Simulation summary

compound & symmetry & case & theory & remark & result \\
\hline
K3Pb2Cl8 & P-1 & - & r2SCAN+rVV10 & without LO-TO splitting & highest optical phonon frequency at Γ 209 cm-1 \\
BeCdGe2As4 & I-4 & - & r2SCAN + spin-orbit coupling & The undoped crystal's own electrons and holes change the coefficient by 10 μV/K or more up to 10¹⁸ per cm³ at 600 K and up to 10¹⁹ at 900 K, and the second set's often at heavier doping and lower temperature too. Those values hang on the gap, and on giving electrons and holes the same relaxation time. r2SCAN usually makes a gap too narrow. HSE06 gives these bands a gap of 0.91 eV & undoped a-axis Seebeck coefficient at 300 K -187 μV K⁻¹; undoped a-axis Seebeck coefficient at 600 K -167 μV K⁻¹; undoped a-axis Seebeck coefficient at 900 K -123 μV K⁻¹; Seebeck coefficient Sc of the undoped material at 300 K -254 μV K⁻¹; Seebeck coefficient Sc of the undoped material at 600 K -106 μV K⁻¹; Seebeck coefficient Sc of the undoped material at 900 K -29 μV K⁻¹ \\
ordered Mg0.5Hg0.5O & R-3m & conduction electrons & HSE06 + spin-orbit coupling & - & (PF/τ)_max (300 K) 21 ×10¹⁰ W/(m K² s); (PF/τ)_max (600 K) 49 ×10¹⁰ W/(m K² s); (PF/τ)_max (900 K) 78 ×10¹⁰ W/(m K² s) \\
Sc4GeSe3 & I4/mmm & - & DFT (r2SCAN) & - & Sc-projected mean phonon frequency 184 cm-1; Ge-projected mean phonon frequency 179 cm-1; Se-projected mean phonon frequency 155 cm-1 \\
Ca2BN2Cl & Pnma & - & DFT (r2SCAN) & - & average self-force constant of Ca 117 N/m; average self-force constant of B 583 N/m; average self-force constant of N 362 N/m; average self-force constant of Cl 55 N/m \\
Sr2ScMoO6 & P2_1/c & - & r2SCAN+U and HSE06 & - & high-frequency dielectric constant 4.85; phonon contribution to the static permittivity 27.7; index of refraction 2.20; double refraction 0.065; sub-bandgap reflectance 0.141; electronic polarizability αe 17.3 Å³ per formula unit \\
Sr2GdMoO6 & P2_1/c & - & r2SCAN+U & - & calculated energy band gap 1.20 eV \\
Na8As2Se & C2/m & - & r2SCAN+rVV10 & without LO-TO splitting & highest optical phonon frequency at Γ 237 cm-1 \\